Computed values

[MACE-MPA-0 (machine-learned potential)] Ge (germanium), N_{Ge}, 1/32 substitution: energy of substitution = 1.71 eV
[SCAN] AlBAs2 (R3m), S substituting for As (next to 1 B), 1 in 14 (remark: doubtful: it includes the strain energy of another functional's geometry): energy of substitution = -0.46 eV
[DFT-PBE] RuCo5Al6 (P4/mmm, no. 123), Mn_{Co} (site 1 of 3), 1/10 substitution: energy of substitution = 0.97 eV
[MACE-MPA-0 (machine-learned potential)] Mo3Ir (Pm-3n, no. 223), Ni_{Ir}, 1/8 substitution: energy of substitution = 0.67 eV
[r2SCAN+D3(BJ)] HfZrSe2Te2 (P2/m, no. 10), I_{Te}, 1/8 substitution: energy of substitution = -0.40 eV
[DFT-PBE] ZnSnP2 (zinc tin phosphide) (P-4m2, no. 115), Ge_{P}, 1/16 substitution: energy of substitution = 1.19 eV
[DFT-PBEsol] LiC (Immm, no. 71), Mg_{Li}, 1/16 substitution: energy of substitution = 0.96 eV
[vdW-DF] LaAu (Cmcm), Li substituting for Au, under -0.5% of biaxial strain in the (001) plane, 1 in 12 (remark: doubtful: it includes the strain energy of another functional's geometry): energy of substitution = 1.86 eV
[PET-OMat-S+D3(BJ) (machine-learned potential)] ZrTiO4 (I-4m2), Sb substituting for Ti, 1 in 5: energy of substitution = 5.44 eV
[DFT (r2SCAN)] η2-AlCu, Ag_{Cu} (site 3 of 3), 1/15 substitution: energy of substitution = 0.78 eV
[optB88-vdW] CoAlO3 (R-3), In substituting for Al, 1 in 8 (remark: doubtful: it includes the strain energy of another functional's geometry): energy of substitution = 5.08 eV
[DFT (LDA)] Sn2SSe (R-3m, no. 166), Br_{Se}, 1/7 substitution (remark: doubtful): energy of substitution = 0.05 eV
[DFT-PBE] TaNbAl6 (Cmmm), Zr substituting for Nb, under -0.75% of biaxial strain in the (010) plane ({001} on the underlying tetragonal axes), 1 in 4 (remark: doubtful: it includes the strain energy of another functional's geometry): energy of substitution = -0.03 eV
[PBE+D3(BJ)] LaAlO3 (lanthanum aluminum oxide) (Imma, no. 74), Ge_{Al}, 1/8 substitution (remark: doubtful: it includes the strain energy of another functional's geometry): energy of substitution = 6.72 eV
[DFT-PBE] rocksalt lanthanum monoselenide (Fm-3m, no. 225), I_{Se}, 1/16 substitution: energy of substitution = 2.05 eV
[PET-OMAD-S (machine-learned potential)] LiBeIrCu (F-43m, no. 216), Zn_{Cu}, 1/8 substitution: energy of substitution = -0.19 eV
[DFT-PBEsol] Ta2O5 (tantalum(V) oxide) (Cmmm, no. 65), Zr_{Ta}, 1/8 substitution: energy of substitution = 0.82 eV
[vdW-DF] Mg3ZnO4 (Pm-3m, no. 221), Cu_{Mg}, 1/12 substitution (remark: doubtful: it includes the strain energy of another functional's geometry): energy of substitution = 5.22 eV
[DFT (r2SCAN)] InGaPAs (R3m, no. 160), Si_{P}, 1/7 substitution: energy of substitution = 2.06 eV
[DFT (r2SCAN)] NbMo2CN2 (P3m1, no. 156), B_{C}, 1/4 substitution: energy of substitution = 0.14 eV
[PET-MAD-S 1.6 (machine-learned potential)] Al2AsSb (R3m, no. 160), Cd_{Al} (next to 3 As and 1 Sb), 1/14 substitution: energy of substitution = 0.63 eV
[TPSS] SnSb2S2Te2 (R3m), P substituting for Te (3-fold site), 1 in 8 (remark: doubtful: it includes the strain energy of another functional's geometry): energy of substitution = 0.41 eV
[DFT (r2SCAN)] Mg3Ni3As4 (R3m, no. 160), Li_{Mg}, 1/9 substitution (remark: doubtful: it includes the strain energy of another functional's geometry): energy of substitution = -0.19 eV
[DFT-PBE] α-silicon nitride, Sb_{Si} (site 2 of 2), 1/12 substitution (remark: doubtful): energy of substitution = 6.54 eV
[PBE+rVV10L] LiNaAg2O2 (C2/c), Pb substituting for Li, 1 in 4 (remark: doubtful: it includes the strain energy of another functional's geometry): energy of substitution = 2.50 eV
[DFT-PBE] GeSi3 (Pm, no. 6), P_{Si} (site 2 of 9), 1/18 substitution: energy of substitution = 0.29 eV
[SevenNet-l3i5 (machine-learned potential)] MoFePt2Sn2 (R3m, no. 160), Au_{Pt} (next to 3 Fe, 1 Mo and 4 Sn), 1/8 substitution: energy of substitution = 1.33 eV
[DFT-PBE] Au2Cu (P-3m1, no. 164), Ni_{Cu}, 1/9 substitution: energy of substitution = 0.35 eV
[DFT (r2SCAN)] Bi2SbSe3 (P-3m1, no. 164), Pb_{Sb}, 1/4 substitution: energy of substitution = -1.12 eV
[SevenNet-0+D3(BJ) (machine-learned potential)] Sb4S3Se3 (Pm), P substituting for S (site 5 of 6), 1 in 12: energy of substitution = 1.04 eV
[PET-MAD-S 1.6 (machine-learned potential)] CdHgZnTe3 (P3m1, no. 156), Bi_{Hg}, -2.4% biaxial strain in the (0001) plane (indexed on the ordered cell), 1 in 4: energy of substitution = 0.83 eV
[PET-OMAD-S (machine-learned potential)] InTe (indium monotelluride) (Fm-3m, no. 225), Se_{Te}, 1/16 substitution: energy of substitution = -0.20 eV